First-principles data

trigonal ordered Si0.5Sn0.5 (space group P3m1) by BEEF-vdW → volume per atom 28.2 Å^3/atom